When Li3VO4·6H2O (R3) (at 300 K) is calculated with r²SCAN, the percentage of the inverse lifetime of heat-carrying phonons due to four-phonon collisions is 10 and the tunnelling contribution as a percentage of thermal conductivity is 16.